DFT results

Within RPBE//rev-vdW-DF2, the formation of HCO* and OH* from HCOOH* on iridium (111) precovered with PF3 at an areal density of 2.9 × 10¹⁴ cm⁻² (1.03 nm² cell) (remark: any barrier to entering the layer is left out) is found to have an energy of the transition state relative to the gas-phase reactant of 0.80 eV.
Within r²SCAN+rVV10//rev-vdW-DF2, the reaction N2H4* → NH2NH* + H* on Mo(321) precovered with 6.3 Br per nm² (1.11 nm² cell) (remark: the same calculation in rev-vdW-DF2 missed its lab check on clean surfaces' barriers; the barrier may be too high, as the path starts above the reactants' lowest state; any barrier to entering the layer is left out) is found to have an energy of the transition state relative to the gas-phase reactant of -0.99 eV.
the reaction Rh(C2H4)2(Cp)* → Rh(C2H4)2* + (Cp)* on Rh(111) precovered with 1.3 (Cp) per nm² (1.57 nm² cell) was studied in RPBE//rev-vdW-DF2 (remark: the path may rise further; any barrier to entering the layer is left out; only an estimate, as no saddle converged), where its energy of the transition state relative to the gas-phase reactant equals 1.13 eV.
the reaction H2O* → OH* + H* on Ru(0001) precovered with 1.3 cod per nm² (1.59 nm² cell, cod: 1,5-cyclooctadiene) was studied in RPBE//rev-vdW-DF2 (remark: any barrier to entering the layer is left out), where its energy of the transition state relative to the gas-phase reactant equals 0.66 eV.
Within r²SCAN+rVV10//rev-vdW-DF2, the reaction ScCp2Cl* → Sc(cyclo[CCHCHCHCH])CpCl* + H* on Al/Sc-terminated Al3Sc(111) precovered with 15.3 Al per nm² (2.03 nm² cell) (remark: the same calculation in rev-vdW-DF2 missed its lab check on clean surfaces' barriers; the surface itself rearranges) is found to have an energy of the transition state relative to the gas-phase reactant of -0.20 eV.
the reaction PtCl2(CO)2* → PtCl2(CO)* + CO* on Si-terminated PtSi(011) (axes b < a < c) precovered with 5.7 I per nm² (1.58 nm² cell) was studied in rev-vdW-DF2 (remark: this method missed its lab check on clean surfaces' barriers; the surface itself rearranges; the layer rearranges into a higher form than its reference, and a lower one may exist; getting through the layer probably has a higher barrier; only an estimate, as no saddle converged), where its energy of the transition state relative to the gas-phase reactant equals 0.83 eV.
the reaction SiH3Cl* → SiH3* + Cl* on Si-terminated CoSi2(111) precovered with 3.4 acac per nm² (1.49 nm² cell, acac: acetylacetonate) was studied in RPBE//rev-vdW-DF2 (remark: the layer has a lower arrangement that the search missed; the surface itself rearranges; the layer rearranges into a higher form than its reference, and a lower one may exist; only an estimate, as no saddle converged), where its energy of the transition state relative to the gas-phase reactant equals 1.68 eV.
Within RPBE//rev-vdW-DF2, the reaction Cu(P(CH3)3)(Cp)* → Cu(cyclo[CCHCHCHCH])(P(CH3)3)* + H* on Al-terminated θ-CuAl2(001) precovered with 6.6 CH3 per nm² (1.83 nm² cell) (remark: the layer rearranges into a higher form than its reference, and a lower one may exist) is found to have an energy of the transition state relative to the gas-phase reactant of 2.98 eV.
the surface reaction Ti(CH3)Cl3* → Ti(CH2)Cl3* + H* on the silicon-terminated (111) face of C54-phase TiSi2 at an initial CH3 coverage of 8.8 per nm² (1.36 nm² cell) was studied in RPBE//rev-vdW-DF2 (remark: the surface itself rearranges; the layer rearranges into a higher form than its reference, and a lower one may exist; may include a further rebuilding of the surface), where its energy of the transition state relative to the gas-phase reactant equals 3.97 eV.
Within r²SCAN+rVV10//rev-vdW-DF2, SiH3N(CH3)2* → SiH2N(CH3)2* + H* on Si-terminated IrSi(011) (b < a < c) with 7.6 Cl nm⁻² preadsorbed (1.57 nm² cell) (remark: the same calculation in rev-vdW-DF2 missed its lab check on clean surfaces' barriers; the layer rearranges into a higher form than its reference, and a lower one may exist; any barrier to entering the layer is left out) is found to have an energy of the transition state relative to the gas-phase reactant of -0.06 eV.